| crystal | symmetry | case | functional | remark | result |
|---|---|---|---|---|---|
| dissociative electron capture by gaseous ReF6 to give ReF5 + F⁻ | - | - | CCSD(T)//ωB97X-D3(BJ) | not checked against measurements; some of this molecule's thresholds have a large triples correction | thermochemical threshold at 0 K 0.53 eV |
| bare Mo(110) slab | - | N atom (in C6H18HfN3; bonded to 2 C and Hf) of the adsorbed product of the step Hf(NMe2)4 → Hf(NMe2)3* + NMe2*, areal coverage of 0.89 per square nanometer | RPBE ΔSCF on r2SCAN+rVV10 geometries | its lab check passed, but had no case like this; the product may have lower forms; the hole is probably overscreened in this small cell; a charge-transfer final state, so the main line may lie higher | Fermi-referenced N 1s XPS binding energy calibrated to a single measured peak 398.21 eV |
| amorphous InGaZnO4 of low density (5.53 g/cm³) | - | 13 O atoms (those within 4 Å of the defect) at an O vacancy holding one H (charge -1; as H on metal; the missing O was bonded to 1 In, 1 Ga and 2 Zn; nearest metals Zn at 1.9 Å, Ga at 1.9 Å, In at 2.3 Å, Zn at 2.4 Å and Ga at 3.5 Å) | DFT (r2SCAN) | not checked against measurements; a learned potential made the glass; it may ionize in a larger cell; metals trap two of the electrons, and in HSE06 such forms are almost never as stable as charge +1; without the cell's charged background, about 0.2 eV higher per unit of positive charge | average initial-state O 1s BE shift vs. the same atoms in the defect-free cell -0.21 eV |
| ZrO2, tetragonal, S.G. P42/nmc, cation sites 6.25% In and 6.25% Nb | - | zero pressure, one Zr28In2Nb2O64 SQS | r2SCAN+rVV10 | not checked against measurements | mean optical dielectric constant 5.13 |
| W(110) (clean surface) | - | reaction Mo(PhEt)2 → C16H19Mo* + H* (by C-H scission; Mo(PhEt)2 = bis(ethylbenzene)molybdenum) at a full inhibitor layer of (dimethylamino)trimethylsilane (bound by SiMe3(NMe2) → SiC5H14N* + ½ H2; 2.0 per nm²), less one molecule per cell,, cell footprint 1.48 nm², gas pressure set to 10 Pa | transition-state theory on optB88-vdW//r2SCAN+rVV10 | not checked against measurements; a structure isn't fully relaxed; with estimated vibrations | log₁₀ of the net reaction rate per surface site (s⁻¹) at 150 °C, side reactions ignored 4.2; log₁₀ of the net reaction rate per surface site (s⁻¹) at 250 °C, side reactions ignored 4.1; log₁₀ of the net reaction rate per surface site (s⁻¹) at 350 °C, side reactions ignored 4.1 |
| gaseous AlH(OSiMe3) | - | name: hydrido(trimethylsiloxo)aluminium | binary-encounter-Bethe (BEB) theory on Hartree-Fock orbitals with an ωB97M-V threshold | not checked against measurements | Maxwellian electron-impact ionization rate coefficient at T_e = 2 eV 6.7e-16 m³/s; Maxwellian electron-impact ionization rate coefficient at T_e = 3 eV 4.2e-15 m³/s; Maxwellian electron-impact ionization rate coefficient at T_e = 5 eV 2.4e-14 m³/s; Maxwellian electron-impact ionization rate coefficient at T_e = 10 eV 1.2e-13 m³/s |
| gas-phase ion-pair formation e⁻ + YCl2(NEtMe) → YCl2⁻ + NEtMe⁺ (rearranged) + e⁻ | - | - | ωB97M-V//ωB97X-D3(BJ) | not checked against measurements | thermochemical threshold at 0 K 7.40 eV |
| magnesia | No. 225 | PKA on the Mg sublattice, single 117 eV recoil event, 6 O nearest neighbours, 184-atom supercell at 0 K, initial velocity ~3° from [100] and 3° from the vector to one of those neighbours, aimed to miss the O atom 2.1 Å ahead by 0.1 Å | r2SCAN molecular dynamics | - | displacement of the primary knock-on atom from its lattice site at 3.33 fs 0.99 angstrom; displacement of the primary knock-on atom from its lattice site at 4.49 fs 1.28 angstrom; displacement of the primary knock-on atom from its lattice site at 6.68 fs 1.59 angstrom; displacement of the primary knock-on atom from its lattice site at 10.02 fs 1.79 angstrom; displacement of the primary knock-on atom from its lattice site at 15.38 fs 2.02 angstrom; displacement of the primary knock-on atom from its lattice site at 22.8 fs 2.25 angstrom |
| a-SiO2 (4.1 Si-CH3/nm²) | - | Zr atom (in Cl3Zr; bonded to 3 Cl, and to O of the surface) of reacted ZrCl4 (split into Cl3Zr (on O) and Cl (on Si)), areal coverage of 0.69 per square nanometer | r2SCAN ΔSCF on r2SCAN+rVV10 geometries | not checked against measurements; one small patch, and a learned potential made the glass; other products may be lower; less sure for a transition metal in a compound | Zr 3d5/2 BE shift from Zr with 4 bonded Cl neighbors in ZrCl4 vapor -1.48 eV; Zr 3d5/2 initial-state shift vs. Zr bound to 4 Cl in ZrCl4(g) -0.92 eV; Zr 3d5/2 BE shift due to final-state effects, referenced to Zr with 4 bonded Cl neighbors in ZrCl4 vapor -0.56 eV |
| Rh(CH2CHCH2)2(CH2CCH2) adsorbed on Si-terminated MnP-type RhSi(011) (axes b < a < c) | - | - | optB88-vdW//rev-vdW-DF2 | the same calculation in rev-vdW-DF2 missed its lab check | formation energy referenced to solid Rh and gas-phase CH4 and H2 8.06 eV |
| CCHCHC adsorbed on Ir(111) precovered with 5.8 O per nm² | - | 1.03 nm² cell | rev-vdW-DF2 | this method missed its lab check on clean surfaces | formation energy (reference species: CH4(g), H2(g)) 4.81 eV; E_ads − E_ads(clean surface), positive if weaker 1.04 eV |
| the aqueous cleavage of the Si-N bond of Si(NH2)3-N(CH3)2 (a cluster model of SiCN) by acid hydrolysis with H3O⁺ | - | 3 further explicit waters, etchant at 1 mol/L, associative path | r2SCAN-D4/SMD//B3LYP-D4 | this method missed its lab check; the change with temperature is unreliable; probably overstates the barrier, as another protonated group would leave first; ωB97M-V's Si-N barriers are far below those from measured etch rates | log10 k (Eyring, per bond, k in s⁻¹, 80 °C, 1 M etchant) 7.5; log10 k (Eyring, per bond, k in s⁻¹, 160 °C, 1 M etchant) 8.7 |
| amorphous HfO2 with 6.7 F/nm² | - | reaction Hf(CH3)2* + 2 F* → Hf vacancy + HfF2(CH3)2(g) at a top Hf atom (originally bonded to 5 F and 1 O), 1.19 nm^2 surface supercell | HSE06-D3(BJ)//r2SCAN+rVV10 | not checked against measurements; a state may be metastable; one patch of a glass that a learned potential made; the surface is metastable, as it has a lower form | desorption energy of the volatile etch product 3.66 eV |
| SiH3I adsorbed on Ru/Si-terminated CsCl-type RuSi(110) | - | - | rev-vdW-DF2 | a pose with a barely broken bond is lower; some starts fell apart, so it may be short-lived | ΔZPVE on adsorption -0.03 eV; net QTAIM charge on the adsorbate 0.04 e; ΔWF on adsorption, 0.97 nm² per adsorbate -0.04 eV; maximum harmonic vibrational wavenumber of the adsorbate 2150 1/cm |
| reaction Rh(CH2CHCH2)(CO)2* + H* → Rh(CO)2* + CH3CHCH2* on the Rh(211) surface | - | - | RPBE//rev-vdW-DF2 | the saddle is only one stage's, and another may be higher; DFT didn't follow the whole path | reaction barrier referenced to the separately adsorbed reactants 0.90 eV |
| an O vacancy with added 2 H near the interface of amorphous SiO2 on amorphous InGaZnO4 (model 2) | - | 0.4 Å into the amorphous SiO2 from interface 1 | DFT (r2SCAN) | one site in one model; includes a wider rearrangement of the stack; not checked against measurements | reaction energy for defect passivation using H2 molecules as source or sink of atoms, Fermi level at the middle of the amorphous InGaZnO4 band gap (exothermic negative) -2.55 eV |
| NiAl(110)/WC-type TaN(0001) CSL heterointerface (Ta-terminated TaN) with interstitial N | - | ground-state solute site, one solute per 1.51 nm² of interface, lattice-matched at 13:20 surface cells with a 16.1° twist, TaN strained by 1.5% and -0.6% | DFT (r2SCAN) | an idealized interface, with no sites tried inside the TaN | minimum N-Al distance from the solute 1.90 angstrom; minimum N-Ni distance from the solute 1.97 angstrom; minimum N-Ta distance from the solute 2.06 angstrom; atoms-in-molecules (AIM) charge of the N solute atom -1.92 e; V_Vor(N solute) 9.4 Å³ |
| alpha-stannous oxide | - | Pb replacing Sn | DD-RSH-CAM | - | shortest Pb–O separation, defect charge 0 2.35 angstrom; displacement of Pb from the lattice site in charge state 0 0.15 angstrom |
| perovskite SrHfO3 supercell of 8 formula units with 1 Hf replaced by Sc and 1 H added interstitially | - | most favorable arrangement found, P1 symmetry, no external stress | r2SCAN+rVV10 | not checked against measurements | effective co-ordination number of hafnium 6; max. Hf displacement from ideal site 0.11 angstrom; mean scandium–ligand distance 2.087 angstrom; shortest bond distance involving scandium 1.995 angstrom; effective co-ordination number of scandium 5.8; max. Sc displacement from ideal site 0.16 angstrom |
| a-InGaZnO (In:Ga:Zn = 5:1:6) | - | O atom (bonded to 3 In; to 4 In without the defect; 2.65 Å from the defect) at an O vacancy holding one H (charge +1; as H on metal; the missing O was bonded to 1 In, 1 Ga and 1 Zn; nearest metals Ga at 1.8 Å, Zn at 2.0 Å, In at 2.5 Å, Zn at 3.3 Å and In at 3.8 Å) | LAK on r2SCAN geometries | such values missed their lab check; a learned potential made the glass | ¹⁷O NMR quadrupolar coupling parameter C_Q 4.65 MHz |
| Sn-doped GaAs (F-43m, 6.9×10²⁰ cm⁻³, 3.12% of Ga sites substituted) | - | periodic charge-neutral doping, pristine r2SCAN lattice constants, SOC not included | DFT (r2SCAN) | not checked against measurements | Fermi velocity relative to that of the undoped band, corrected for supercell zone folding 0.97; band-unfolding weight on the Fermi surface 83 %; contribution of tin orbitals to the band on the Fermi surface (FS) 8.8 %; projected weight of the undoped band on the atom to be replaced, at the Fermi surface 1.9 % |
| a-InGaZnO (In:Ga:Zn = 2:1:1) | - | O atom (bonded to 2 In and 1 Ga; 2.56 Å from the defect) at an O vacancy holding two H (charge 0; as two H on metals; the missing O was bonded to 1 In, 1 Ga and 2 Zn; nearest metals In at 1.9 Å, Ga at 2.0 Å, Zn at 2.1 Å, Zn at 2.2 Å and Zn at 3.6 Å) | LAK on r2SCAN geometries | such values missed their lab check; a learned potential made the glass; the sign means little, as η is near 1 | ¹⁷O NMR quadrupolar coupling parameter C_Q 3.68 MHz |
| clean RuAl(110) | - | C atom (bonded to O and Co) of intact adsorbed Co(CO)3(NO), areal coverage of 1.00 per square nanometer | r2SCAN on r2SCAN+rVV10 geometries | at best metastable, as a reacted form is lower | ground-state q_Bader(C) 1.03 e; Q_Bader of C (final state, incl. core-hole charge) 0.39 e; gain in QTAIM electron population of the adsorbate due to the core hole (exaggerates the charge transfer) 0.95 |
| gas-phase dissociation Hf(NMe2)(OH)3⁺ → Hf(OH)3 + NMe2⁺ | - | - | ωB97M-V//ωB97X-D3(BJ) | not checked against measurements; a ground state's spin is unsure; the ion is taken intact, though it has a lower isomer | dissociation energy at 0 K 5.37 eV |
| reaction of aqueous Cu(C2H3N3)(OH) with C2H2N3⁻ to form Cu(C2H2N3)2⁻ and H2O | - | ligand, in any protonation state: 1,2,4-triazole | r2SCAN-D4/SMD//B3LYP-D4 with 12 explicit outer waters | the same calculation in ωB97M-V/SMD missed its lab check; the method's mean absolute error on like measurements is 1.9 log units | base-10 logarithm of the binding constant K at 25 °C 9.4 |
| bare Cu(111) | - | Si atom (bonded to 3 C and Cl) of intact adsorbed SiMe3Cl, coverage 1.14 per nm² | RPBE ΔSCF on r2SCAN+rVV10 geometries | not checked against measurements; the hole is probably overscreened in this small cell | ΔBE(Si 2p3/2) vs. Si bonded to 3 C and Cl in Me3SiCl(g) after adding Φ of the adsorbate-free surface -0.78 eV |
| Sr-substituted m-phase HfO2 (P21/c) with a Sr cation fraction of 3.12% and a compensating O-vacancy fraction of 1.56% | - | epitaxially strained to the (111) plane of the polar phase at 0% biaxial strain, in its own lowest-energy orientation, single Hf31SrO63 SQS | r2SCAN+rVV10 | not checked against measurements; the monoclinic phase is strongly distorted | relative energy with respect to the ferroelectric Pca2_1 film 52.0 meV per formula unit |
| the reaction CH2OH* → HCHO* + H* on Ni/Si-terminated NiSi(111) | - | - | RPBE//rev-vdW-DF2 | not checked against measurements | energy change of the surface reaction, each species adsorbed on its own -1.00 eV |
| the reaction SiI3CH3* → SiI2CH3* + I* on Si-terminated hexagonal MoSi2(10-11) | - | - | RPBE//rev-vdW-DF2 | the surface itself rearranges | TS energy vs. gas-phase reactant 0.89 eV |
| a free-standing (101) film of 8 cation layers cut from polar orthorhombic (Pca21) Hf0.5Zr0.5O2 | - | polar axis c, Hf and Zr in alternate planes, 1×2 cell, with 1 × (OH⁻ added on the positive face and H⁺ added on the negative face) per 74 Å² cell | LDA on r2SCAN+rVV10 geometries | not checked against measurements; includes the effect of the field from its faces' net charge | surface excess energy per unit area relative to the parent crystal and gaseous H2O at 0 K, averaged over both sides 1.680 J m⁻²; energy with respect to the bulk monoclinic (P21/c) phase and isolated H2O at 0 K 525.8 meV per cation; ΔE_rxn per pair of charges added to the faces (clean-slab reference, H2O consumed, exothermic if negative) -3.449 eV |
| the gas-phase reaction GeMe3(StBu) → GeMe3 + StBu | - | - | a collision-limit estimate on CCSD(T)//PBE0-D3(BJ) | not checked against measurements | log10 of an upper bound on the high-pressure rate constant in s⁻¹ at 200 °C -17.3; log10 of an upper bound on the high-pressure rate constant in s⁻¹ at 300 °C -10.9; log10 of an upper bound on the high-pressure rate constant in s⁻¹ at 400 °C -6.4 |
| (3-dimethylaminopropyl)dimethylindium adsorbed on bare β-Ga2O3(010) | - | coverage 0.73 per nm², reacted: split into InC6H15N (on Ga and O) and CH3 (on Ga), 1 In-C bond opened | RPBE-D3//r2SCAN+rVV10 | not checked against measurements; the surface is metastable, as it has a lower form; other products may be lower | adsorption energy of the reacted state relative to the gas-phase molecule (negative if exothermic) -2.91 eV |